Calculated properties

Task: estimate the r²SCAN result for the (100) surface of Pt4Si (platinum silicide) in P4/nmm (5.9-Å-thick slab).
Answer: work function 5.35 eV

Task: estimate the HSE result for the (100) surface of FeCoSn4 in I422 (6.3 Å film) (remark: doubtful).
Answer: work function 4.03 eV

Task: estimate the r²SCAN result for the (110) surface of intermetallic Sc2IrCo in Fm-3m (11.1-Å-thick slab).
Answer: work function 4.09 eV

Q: What does r²SCAN give for the (100) surface of intermetallic YTi2Ga2 in I4/mmm (6.0-Å-thick slab)?
A: The work function is 3.66 eV.

Task: estimate the rev-vdW-DF2 result for the (100) surface of Ca2Pd6Sb in C2/m (19.0 Å film).
Answer: work function 4.00 eV

Q: What does HSE give for the (100) surface of HfZrNb2Sn2 in I4mm (6.0 Å film)?
A: The work function is 4.18 eV.

Q: What does DFT-LDA give for the (10-10) surface of VMoSi (vanadium molybdenum silicide) in P-62m (17.2-Å-thick slab)?
A: The work function is 4.95 eV.

Q: What does vdW-DF3-opt1 give for a 2D form of Na2TcI6 (sodium technetium iodide) in R-3 (1 layer thick)?
A: The work function is 5.78 eV.

Task: estimate the DFT-LDA result for the (10-10) surface of intermetallic AuCuSn2 in P-3m1 (7.3-Å-thick slab).
Answer: work function 4.35 eV

Task: estimate the GGA-PBEsol result for the (010) surface of intermetallic Y6RuRh5 in Cmmm (7.2-Å-thick slab).
Answer: work function 3.85 eV

Q: What does GGA-PBEsol give for the (0001) surface of americium(III) chloride (AmCl3) in P63/m (4.1-Å-thick slab) (remark: doubtful)?
A: The work function is 6.25 eV.

Task: estimate the HISS result for the (10-10) surface of intermetallic BaPdIn in P-62m (20.1-Å-thick slab).
Answer: work function 2.02 eV

Q: What does mBEEF give for the (110) surface of intermetallic Hf3MnIr2 in P4/mmm (9.2-Å-thick slab)?
A: The work function is 4.08 eV.

Task: estimate the N12 result for a film, in (10-11) orientation, of intermetallic Au4InGa2 (~11 Å thick, indexed on the ordered crystal's axes, outermost Ga replaced by Sn).
Answer: work function 4.13 eV

Task: estimate the HSE result for the (110) surface of intermetallic BaIn3Bi2 in C2/m (10.6-Å-thick slab).
Answer: work function 3.47 eV

Q: What does GGA-PBEsol give for the (100) surface of Sc3GeN in P4/mbm (6.1-Å-thick slab)?
A: The work function is 2.75 eV.

Q: What does SG4 give for the (110) surface of intermetallic LaGa4Al in Cmcm (8.6-Å-thick slab)?
A: The work function is 3.23 eV.

Task: estimate the r²SCAN result for the (010) surface of Ti5WGe2Si2 in Cmmm (6.5-Å-thick slab).
Answer: work function 3.89 eV

Task: estimate the HISS result for the (100) surface of Hf2AlSi2 in Immm (9.6 Å film).
Answer: work function 4.48 eV

Task: estimate the r²SCAN result for the (100) surface of TiAlN (titanium aluminum nitride) in I-4m2 (6.2-Å-thick slab).
Answer: work function 3.51 eV

Task: estimate the optB88-vdW result for the (001) surface of Pd5Se2 (palladium selenide) in C2/c (8.2-Å-thick slab).
Answer: work function 5.00 eV

Task: estimate the GGA-PBEsol result for the (110) surface of Sc2PdAg in P4/mmm (9.4 Å film).
Answer: work function 3.52 eV

Q: What does HSE give for the (100) surface of intermetallic Pt5Sn in C2/m (12.5-Å-thick slab)?
A: The work function is 4.98 eV.

Task: estimate the HSE result for the (101) surface of GdPdSb2 (gadolinium palladium antimonide) in P4/nmm (8.0-Å-thick slab).
Answer: work function 4.49 eV